Calculated properties

RPA@r2SCAN predicts that HfCo3Al2 (P4/mmm) has a heat of formation of -0.40 eV per atom. HSE predicts that VCr2S6 (P-31m, #162) (remark: doubtful: it includes the strain energy of another functional's geometry) has a heat of formation of -0.75 eV per atom. TM gives ScGaAlN3 (P3m1, #156) a heat of formation of -1.11 eV per atom. TM gives AlSb (P63/mmc, #194) a heat of formation of 0.03 eV per atom. Measurements on AlSb (sphalerite, F-43m) find a formation enthalpy of -12.44 kcal/mol (298 K, extrapolated from 800 K with constant ΔCp, solid-electrolyte emf). r²SCAN gives BaIrNiAu (R3m, #160) a heat of formation of -0.17 eV per atom. RPA@r2SCAN gives TaRuAs (F-43m, #216) a heat of formation of -0.48 eV per atom. GGA-PBEsol predicts that TiCr2SiC4 (P3m1, #156) has a heat of formation of 0.17 eV per atom. BLYP predicts that Cu2InGaO4 (P2/m) (remark: doubtful: it includes the strain energy of another functional's geometry) has a heat of formation of -1.22 eV per atom. HSE gives Ge3Si5 (I-42m) a heat of formation of 0.01 eV per atom. HSE predicts that TaSi5C6 (P3m1, #156) has a heat of formation of -0.15 eV per atom. HSE gives HgZn3TeSe3 (Pm, #6) a heat of formation of -0.66 eV per atom. r²SCAN gives K2Li2SeTe (P4mm, #99) a heat of formation of -1.32 eV per atom. vdW-DF3-opt2 predicts that MoTi3Si4 (Pmm2, #25) (remark: doubtful: it includes the strain energy of another functional's geometry) has a heat of formation of -0.44 eV per atom. HSE gives ScLaCuGa (F-43m, #216) a heat of formation of -0.40 eV per atom. r²SCAN gives Sr3PbO4 (Pm-3m) a heat of formation of -2.52 eV per atom. TPSS predicts that TiZrInGa (P4mm, #99) has a heat of formation of -0.42 eV per atom.